Nb₂Mn₂Ba₄O₁₁ (I4/mmm), element: O, temperature: 1200, vacancies: 0 by PET-OMat, by classical dynamics -> O diffusion activation energy E_a (defect-free crystal, universal MLIP MD) 0.74 eV